Computed values

We ran HISS on H interstitial near the polar-face interfaces of SiO2 on 4H-SiC, model 3 (SiO2/4H-SiC(0001) Si-face interface 1, 3.1 Å into the amorphous SiO2, neighbours 1 O at q = +1 and 1 Si at q = -1) (remark: one site in one model; its depth differs with its charge; the same calculation in HSE06 missed its lab check) and found that its E_t − E_v (+1/-1), 4H-SiC is 2.37 eV.